Calculations on Te_Se in free-standing monolayer 1T-ZrSe2 with r2SCAN+rVV10 (remark: not checked against measurements) yield a formation energy when neutral (from solid Te and solid Se) of 0.83 eV. With optB88-vdW//rev-vdW-DF2, we obtain for the reaction MoO2(NH3)Br* → MoO2(NH3)* + Br* on Mo/N-terminated β-Mo2N(001) (remark: the same calculation in rev-vdW-DF2 missed its lab check; the barrier may be too low, as DFT didn't follow the whole path) an activation barrier from the adsorbed reactant of 0.30 eV.